With rev-vdW-DF2 on r²SCAN+rVV10 geometries, we obtain for one Ar atom in non-crystalline SiCN hydrogenated to 21 at.% H (cell formula Si46N32C26H28) (at one cell's lowest site, centred 2.08 Å from the nearest atom of the undisturbed glass, closest contact Ar to H 2.59 Å) (remark: not checked against measurements; the glass is a bond-switching model; bonds of the glass change) a solution energy (from the free gas, negative if bound) of -0.30 eV.
Calculations on one H2 molecule in glassy SiO2 of low density (at one cell's lowest site, centred 3.11 Å from the nearest atom of the undisturbed glass, closest contact H to O 2.77 Å) with rev-vdW-DF2 on r²SCAN+rVV10 geometries (remark: not checked against measurements; the glass is a bond-switching model) yield a solution energy (from the free gas, negative if bound) of -0.14 eV.
Calculations on a nickel-on-molybdenum substitution (Ni_Mo) in Mo2N in I41/amd with optB86b-vdW on r²SCAN geometries (remark: not checked against measurements; the host's order may not be its lowest; the perfect host can distort, which makes this less sure; may not be converged with the cell's size) yield a solution energy (against bulk Ni and bulk Mo) of 0.36 eV.
With PBEsol on rescaled r²SCAN geometries, we obtain for carbon at an interstitial site (C_i) in Rh in Fm-3m (most stable site, C next to 6 Rh, C taken from CH4 with release of H2) (remark: the same calculation in r2SCAN missed its lab check on heats of solution) a solution energy (without zero-point energy) of 2.25 eV and a solution energy (with zero-point energy from r2SCAN) of 1.71 eV.